NaO6P2Tl (space group C2/c)
functional: r²SCAN with spin–orbit coupling
valence-band spin-splitting energy: 0.00 meV
k-linear spin-splitting coefficient of the valence band: 0.00 eV Å
spin splitting of the conduction band: 0.00 meV
conduction band spin splitting parameter αc: 0.00 eV Å

F4GeZn (space group P-1)
functional: r²SCAN with spin–orbit coupling
valence-band spin-splitting energy: 0.00 meV
k-linear spin-splitting coefficient of the valence band: 0.00 eV Å
spin splitting of the conduction band: 0.00 meV
conduction band spin splitting parameter αc: 0.00 eV Å

Cl4RbY (space group C2/c)
functional: r²SCAN with spin–orbit coupling
valence-band spin-splitting energy: 0.00 meV
k-linear spin-splitting coefficient of the valence band: 0.00 eV Å
spin splitting of the conduction band: 0.00 meV
conduction band spin splitting parameter αc: 0.00 eV Å

Cl2Cs2N2O4Pd (space group P-1)
functional: r²SCAN with spin–orbit coupling
valence-band spin-splitting energy: 0.00 meV
k-linear spin-splitting coefficient of the valence band: 0.00 eV Å
spin splitting of the conduction band: 0.00 meV
conduction band spin splitting parameter αc: 0.00 eV Å

Ge3O8Sr2 (space group P2_1/c)
functional: r²SCAN with spin–orbit coupling
valence-band spin-splitting energy: 0.00 meV
k-linear spin-splitting coefficient of the valence band: 0.00 eV Å
spin splitting of the conduction band: 0.00 meV
conduction band spin splitting parameter αc: 0.00 eV Å

CsRb2Sn2F7 (space group C2/m)
functional: r²SCAN with spin–orbit coupling
valence-band spin-splitting energy: 0.00 meV
k-linear spin-splitting coefficient of the valence band: 0.00 eV Å
spin splitting of the conduction band: 0.00 meV
conduction band spin splitting parameter αc: 0.00 eV Å

RbCd2GaO4 (space group I-42m)
functional: r²SCAN with spin–orbit coupling
valence-band spin-splitting energy: 0.00 meV
spin splitting of the conduction band: 0.00 meV

CeCu2K2Se4 (space group C2/m)
functional: r²SCAN with spin–orbit coupling
valence-band spin-splitting energy: 0.00 meV
k-linear spin-splitting coefficient of the valence band: 0.00 eV Å
spin splitting of the conduction band: 0.00 meV
conduction band spin splitting parameter αc: 0.00 eV Å

C10H10ClN3O2S (space group P-1)
functional: r²SCAN with spin–orbit coupling
valence-band spin-splitting energy: 0.00 meV
k-linear spin-splitting coefficient of the valence band: 0.00 eV Å
spin splitting of the conduction band: 0.00 meV
conduction band spin splitting parameter αc: 0.00 eV Å

Cs2PS5 (space group P-1)
functional: r²SCAN with spin–orbit coupling
valence-band spin-splitting energy: 0.00 meV
k-linear spin-splitting coefficient of the valence band: 0.00 eV Å
spin splitting of the conduction band: 0.00 meV
conduction band spin splitting parameter αc: 0.00 eV Å

BaSn2O3 (space group C2)
functional: r²SCAN with spin–orbit coupling
valence-band spin-splitting energy: 7 meV
spin splitting of the conduction band: 43 meV

C8H16N6O6S2 (space group P-1)
functional: r²SCAN with spin–orbit coupling
valence-band spin-splitting energy: 0.00 meV
k-linear spin-splitting coefficient of the valence band: 0.00 eV Å
spin splitting of the conduction band: 0.00 meV
conduction band spin splitting parameter αc: 0.00 eV Å

AgCs2F12Sc3 (space group R-3m)
functional: r²SCAN with spin–orbit coupling
valence-band spin-splitting energy: 0.00 meV
k-linear spin-splitting coefficient of the valence band: 0.00 eV Å
spin splitting of the conduction band: 0.00 meV
conduction band spin splitting parameter αc: 0.00 eV Å

AuCsKP (space group P2_1/m)
functional: r²SCAN with spin–orbit coupling
valence-band spin-splitting energy: 0.00 meV
k-linear spin-splitting coefficient of the valence band: 0.00 eV Å
spin splitting of the conduction band: 0.00 meV
conduction band spin splitting parameter αc: 0.00 eV Å

beta-germanium(IV) sulfide
functional: r²SCAN with spin–orbit coupling
valence-band spin-splitting energy: 0.00 meV
k-linear spin-splitting coefficient of the valence band: 0.00 eV Å
spin splitting of the conduction band: 0.00 meV
conduction band spin splitting parameter αc: 0.00 eV Å

FrO4Tc (space group I4_1/amd)
functional: r²SCAN with spin–orbit coupling
valence-band spin-splitting energy: 0.00 meV
k-linear spin-splitting coefficient of the valence band: 0.00 eV Å
spin splitting of the conduction band: 0.00 meV
conduction band spin splitting parameter αc: 0.00 eV Å

Cs2H3Rb (space group I4/mmm)
functional: r²SCAN with spin–orbit coupling
valence-band spin-splitting energy: 0.00 meV
k-linear spin-splitting coefficient of the valence band: 0.00 eV Å
spin splitting of the conduction band: 0.00 meV
conduction band spin splitting parameter αc: 0.00 eV Å

AuSe3SnY (space group Pnma)
functional: r²SCAN with spin–orbit coupling
valence-band spin-splitting energy: 0.00 meV
k-linear spin-splitting coefficient of the valence band: 0.00 eV Å
spin splitting of the conduction band: 0.00 meV
conduction band spin splitting parameter αc: 0.00 eV Å

N2RaZr (space group P4/nmm)
functional: r²SCAN with spin–orbit coupling
valence-band spin-splitting energy: 0.00 meV
k-linear spin-splitting coefficient of the valence band: 0.00 eV Å
spin splitting of the conduction band: 0.00 meV
conduction band spin splitting parameter αc: 0.00 eV Å

C12H15N5O3 (space group P-1)
functional: r²SCAN with spin–orbit coupling
valence-band spin-splitting energy: 0.00 meV
k-linear spin-splitting coefficient of the valence band: 0.00 eV Å
spin splitting of the conduction band: 0.00 meV
conduction band spin splitting parameter αc: 0.00 eV Å

Bi4Pd3Zr3 (space group I-43d)
functional: r²SCAN with spin–orbit coupling
valence-band spin-splitting energy: 4 meV
spin splitting of the conduction band: 6 meV

C8H18Si2 (space group P2_1/c)
functional: r²SCAN with spin–orbit coupling
valence-band spin-splitting energy: 0.00 meV
k-linear spin-splitting coefficient of the valence band: 0.00 eV Å
spin splitting of the conduction band: 0.00 meV
conduction band spin splitting parameter αc: 0.00 eV Å

MoS6Se2W3 (space group P-6m2)
functional: r²SCAN with spin–orbit coupling
valence-band spin-splitting energy: 420 meV
spin splitting of the conduction band: 3 meV

O4Pa2Se (space group R-3m)
functional: r²SCAN with spin–orbit coupling
valence-band spin-splitting energy: 0.00 meV
k-linear spin-splitting coefficient of the valence band: 0.00 eV Å
spin splitting of the conduction band: 0.00 meV
conduction band spin splitting parameter αc: 0.00 eV Å